r²SCAN run on α-Sr2GeN2 finished: G = 40 GPa, elastic modulus (E) = 101 GPa
r2SCAN+rVV10 run on GdAg3Br6 (C2, no. 5) finished: G = 9 GPa, elastic modulus (E) = 24 GPa
r²SCAN run on Ni2Be (I4/mmm, no. 139), (102) slab finished: work function φ = 4.8 eV
r2SCAN+rVV10 run on ordered Ba0.0625Sr0.9375O (Im-3m, no. 229) finished: magnetic moment per atom = 0.0 μB per atom
r²SCAN run on SrMg2N2 (P-3m1, no. 164) finished: density ρ = 3.81 g/cm^3, energy above the convex hull of competing phases = -30 meV/atom, atomisation energy per atom = 3.83 eV/atom
HSE06 run on Lu17Al6RuO36 (P1, no. 1) finished: calculated energy gap = 2.7 eV
r²SCAN run on LaPt3 (Pm-3m, no. 221), (211) slab (remark: perhaps lowered by a distortion) finished: E_surf = 1.2 J m-2
HSE06 run on Ca2NiGe2 (C2/m, no. 12) finished: calculated energy gap = 0.0 eV